Computed values

crystal, system, theory, remark, "lg r at 400 °C (reaction frequency r per bond in s⁻¹, gas uptake equilibrated at 1 bar)", "lg r at 900 °C (reaction frequency r per bond in s⁻¹, gas uptake equilibrated at 1 bar)"
HfSiO4 with an amorphous structure, "reaction Si-O + H2S → Si-SH + H-O of one molecule with one Si-O bond, at one 1.63 Å bond between the attacked Si (bonded to 4 O) and the leaving O (bonded to 1 Si and 1 Hf, bond angle 121°), selected for its low transition state", transition-state theory on r2SCAN+rVV10, "not checked against measurements; a learned potential made the glass; other bonds change too; the search is unsure in glasses with a metal; the highest of 2 saddles; rough, as the saddle's unstable mode wasn't resolved; no tunnelling or back reaction", -3.5, 0.2